Task: estimate the r2SCAN meta-GGA result for BeSiAs2 [#31] (remark: doubtful).
Answer: hole mass (harmonic mean over directions) 0.411 m_e

Task: estimate the r2SCAN meta-GGA result for the (11-20) surface of PbS [P63/mmc] (4.1 Å film).
Answer: ionization energy 5.0 eV
In experiments on PbS (Fm-3m), the ionisation energy is 5 eV (photoemission threshold).

Q: What does GGA-PBEsol give for a Mn-for-Pt substitution (Mn(Pt)) in A15 Cr3Pt (1 in 8)?
A: The substitution energy is 0.1 eV.

Q: What does mBEEF give for the (111) surface of UGe3 [Pm-3m] (9.6 Å film) (remark: doubtful: it includes the strain energy of another functional's geometry)?
A: The surface energy is 1.3 J/m2.

Task: estimate the r2SCAN+rVV10 result for a two-dimensional crystal of Sn2S3 (tin sesquisulfide) [#11] (1 layer).
Answer: cleavage energy 0.3 J/m2

Task: estimate the r2SCAN meta-GGA result for TiNbRh6In4 [I4/mmm].
Answer: transverse speed of sound in a polycrystal 2.030 km/s and elastic Debye temperature 269.4 K

Q: What does PET-OMat-S (machine-learned potential) give for Fe13InGa2 [#38]?
A: The shear modulus (Hill average) is 50.63 GPa, the Young's modulus (Hill average) is 133.7 GPa, the highest zone-centre vibration of the computed cell is 325.0 cm⁻¹, the energy of mixing from Fe13Ga3 and Fe13In3 in the Amm2 structure is 14.40 meV/atom, the Poisson's ratio (Hill average) is 0.320 and the longitudinal speed of sound in a polycrystal is 4.840 km/s.

Task: estimate the AM05 result for Sc3AuAl2 [#123] (remark: doubtful: it includes the strain energy of another functional's geometry).
Answer: formation energy -0.6 eV/atom

Task: estimate the r2SCAN meta-GGA result for a C-for-Ge substitution (C(Ge)) in ordered Si0.5Ge0.25Sn0.25 [#40] (1 in 8).
Answer: lattice constant a 3.959 Å, lattice constant b 11.43 Å, lattice constant c 8.197 Å, mean distance from the doped site to its 4 nearest neighbours 2.077 Å and change in volume per atom -4.208 %

Q: What does r2SCAN+D3(BJ) give for a sheet of AsP?
A: The ionization energy is 6.0 eV.

Q: What does TM give for the (100) surface of BaMgAu2Zn [I-4m2] (8.7 Å film)?
A: The work function is 3.3 eV.

Q: What does WC give for Sr2Pd2Bi3(100) [#12] (5.3 Å film) (remark: doubtful: it includes the strain energy of another functional's geometry)?
A: The surface energy is 0.6 J/m2.

Task: estimate the rev-vdW-DF2 result for La2PtPd2 [#71] (remark: doubtful: it includes the strain energy of another functional's geometry).
Answer: formation energy -0.9 eV/atom

Task: estimate the HSE06 hybrid DFT result for Ru2CoNi2Al5(110) [#99] (4.2 Å film).
Answer: density of states within about 0.2 eV of the Fermi level 0.402 states/eV per atom

Q: What does GGA-PBEsol give for CaMg2AsSb(11-20) [#156] (6.7 Å film)?
A: The surface energy is 0.8 J/m2.

Task: estimate the HSE06 hybrid DFT result for a neutral Mn vacancy in MgMn2Cl6 [C2/m] (36-atom cell, from the pure elements) (remark: not the ground state; doubtful: it includes the strain energy of another functional's geometry).
Answer: formation energy 5.5 eV